According to r²SCAN+rVV10, ZnH2Cl2 [P42/mmc] has a Zn 3d electron count per atom (filled states) of 10, a VBM-referenced center of mass of the occupied Zn 3d partial DOS of -4.88 eV, a H 1s electron count per atom (filled states) of 1.0, a VBM-referenced center of mass of the occupied H 1s partial DOS of -3.00 eV, a Cl 3p electron count per atom (filled states) of 5.6 and a VBM-referenced center of mass of the occupied Cl 3p partial DOS of -1.50 eV.
According to r2SCAN meta-GGA, Ca2Co4Ge3P [#99] has a calculated Eg of 0.00 eV.